First-principles data

| Compound | Space group | Method | ΔHf [eV/atom] |
|---|---|---|---|
| AgZnGa3 | Cmcm | r2SCAN meta-GGA | 0.08 |